Computed values

r2SCAN+rVV10 run on α-cristobalite SiO2(101) surface with 4.9 single silanol groups/nm², reaction O-AlH2(NEtMe2)* + NH3 → O-AlH(NH2)(NEtMe2)* + H2 (co-reactant's ligand exchange; following O-H* + AlH3(NEtMe2) → O-AlH2(NEtMe2)* + H2; the grafted Al is bonded to one O of the surface), simulation cell of area 1.63 nm² (remark: this method missed its lab check on barriers; a lower path may exist) finished: E_act (adsorbed reactants → TS) = 0.59 eV, transition state energy E_TS referenced to the non-interacting reactants = -0.18 eV, reverse activation barrier E_a,r with respect to the adsorbed products = 0.81 eV
RPBE run on TaAl3 in I4/mmm, D022 structure, under a constant hydrostatic pressure of 8 GPa, in tension along [100], other stresses relaxed, stress and strain counted from the hydrostatic state finished: true stress σ at a tensile strain of 13.3% = 22.6 GPa